Formula	Symmetry	Functional	Colour CIELAB (L*)	Colour CIELAB (a*)	Colour CIELAB (b*)	Colour CIELAB (C*)
SrCaSb2As2	Pm	r2SCAN+rVV10	78	0.00	8	8